Calculated properties

| crystal | symmetry | system | method | lattice thermal conductivity along the most conductive direction at 300 K from the Boltzmann transport equation with HSE06 [W/m-K] | orientation-averaged phonon thermal conductivity at 300 K excluding phonon-isotope scattering (BTE with the HSE06 hybrid functional) [W/m-K] | 4ph share of the total scattering rate of heat-carrying phonons at 300 K (HSE06 phonon BTE) [%] | phonon MFP at 50% of cumulative κ_L at 300 K from the HSE06 Boltzmann transport equation [nm] | a-axis lattice thermal conductivity at 300 K (BTE, HSE06) [W/m-K] | lattice thermal conductivity κ_b at 300 K from HSE06 BTE calculations [W/m-K] |
|---|---|---|---|---|---|---|---|---|---|
| KNaLiAs | R3m, rhombohedral | temperature: 300 | HSE06 | 1.68 | 1.38 | 16.3 | 21.3 | 1.68 | 1.68 |